Computed values

1. Zr9In4C6 (No. 166): r²SCAN crystal density 6.97 g/cm^3, ΔE vs. competing phases 4 meV atom⁻¹, E_coh per atom 6.46 eV per atom, electronic DOS g(EF) 0.20 per eV per atom
2. Ti2W5N8 (Cmmm): DFT-LDA crystal density 11.03 g/cm^3, ΔE vs. competing phases 380 meV atom⁻¹, electronic DOS g(EF) 0.40 per eV per atom
3. Ba2InSb2F (No. 19): r²SCAN+rVV10 crystal density 5.68 g/cm^3, ΔE vs. competing phases -20 meV atom⁻¹, E_coh per atom 4.05 eV per atom
4. Nd28C2O41 (No. 147): r²SCAN crystal density 7.09 g/cm^3, ΔE vs. competing phases 39 meV atom⁻¹